DFT results

When the (10-11) surface plane of AlTaHfC (P-6m2) is calculated with r²SCAN, the surface energy σ is 2.29 J m-2.
We ran r²SCAN on the (112) surface plane of Sn2Cu2Y (P4/nmm) and found that its surface energy σ is 0.91 J m-2.